Crystal  Space group  Case  Method  Result
Ta4AsP3  Cm  -  DFT (PBE)  avg. distance from Ta to its 6 NNs 2.563 Å
HfBiZn  Pmmn  superlattice with a 2 + 2 repeat  DFT (r2SCAN)  mean density of states in a window of roughly ±0.4 eV centred on E_F 0.459 states/eV per atom